Compound & Symmetry & System & Theory & Remark & Result & lab value \\
\hline
Ta₂W & Fmmm & uniaxially strained by +1.5% along [100], zero transverse strain & r2SCAN+rVV10 & - & electronic density of states near the Fermi level (within about 0.2 eV) 0.893 states/eV per atom; average v_F 5.733 10⁵ m/s & - \\
SnZrO₃ & Pm3̄m & Pmmm prior to relaxation & r2SCAN & - & calculated minimum direct energy gap 2.110 eV & - \\
In₃As₂Sb & Cm & 50% unlike-species pairs, Cm ordering & PBE+D2 & doubtful: it includes the strain energy of another functional's geometry & heat of formation 0.1 eV per atom & - \\
trigonal Te & - & under biaxial strain of -1.5% in the (0001) plane & LDA & - & calculated E_gap 0.0 eV & unstrained Te (P3121): band gap = 0.33 eV (298 K) \\
gamma TiAl & - & - & r2SCAN & - & transverse wave speed c_T in a polycrystalline solid 4.464 km s⁻¹; Debye temperature (elastic) 584.0 K & - \\
TaP & P6₃/mmc & at p = 5 GPa & PBE & - & electronic density of states near the Fermi level (within about 0.2 eV) 0.342 states/eV per atom; average v_F 3.869 10⁵ m/s & - \\
CaAl₂HfO₆ & P4/mmm & - & PBE & - & min. optical phonon freq. at Γ (imag. as negative) -209.0 1/cm & - \\
IrNi₇Si₈ & Cm & under biaxial strain of +3% in the (001) plane & PBEsol & - & volume per atom 13 Å^3/atom & - \\